* BaCuGe3 (I4mm), (100) surface, 4.5 Å film: HSE12s+SOC density of states within about 0.2 eV of the Fermi energy 0.543 states/eV per atom
* hexagonal CoNi2InSb (#187): r²SCAN+rVV10 density of states within about 0.2 eV of the Fermi energy 0.848 states/eV per atom
* YScSi (I4/mmm), (100) surface, 6.3 Å film: HSE density of states within about 0.2 eV of the Fermi energy 0.879 states/eV per atom
* (010)-oriented monoclinic Au2Ag7Ga2 surface (#12), film thickness 12.0 Å: r²SCAN density of states within about 0.2 eV of the Fermi energy 0.324 states/eV per atom
* (001)-oriented orthorhombic CrPdAs surface (#62), film thickness 11.3 Å: r²SCAN density of states within about 0.2 eV of the Fermi energy 0.437 states/eV per atom, spin polarisation near the Fermi level 28.00 %, maximum atom-resolved spin moment 3.591 μB
* (110)-oriented monoclinic AgBi2F8 surface (#12), film thickness 3.5 Å: HSE density of states within about 0.2 eV of the Fermi energy 0.347 states/eV per atom
* (001)-oriented orthorhombic BaIn surface (#63), film thickness 8.2 Å: r²SCAN density of states within about 0.2 eV of the Fermi energy 0.625 states/eV per atom
* Fe3Co2Ni7 (C2), (001) surface, 18.1 Å film: GGA-PBEsol density of states within about 0.2 eV of the Fermi energy 0.864 states/eV per atom, maximum atom-resolved spin moment 2.832 μB
* (110)-oriented L10 VPt surface, film thickness 9.4 Å: r²SCAN+SOC density of states within about 0.2 eV of the Fermi energy 0.987 states/eV per atom
* Mn3N, (11-20) film, ~8 Å thick, outermost Mn replaced by Re: r²SCAN density of states within about 0.2 eV of the Fermi energy 0.870 states/eV per atom
* Hf2S3, (010) film, about 11 Å thick, with Se for the outermost S: r²SCAN density of states within about 0.2 eV of the Fermi energy 0.358 states/eV per atom
* rhombohedral Ti2NbMoC4 (#166): HSE density of states within about 0.2 eV of the Fermi energy 0.301 states/eV per atom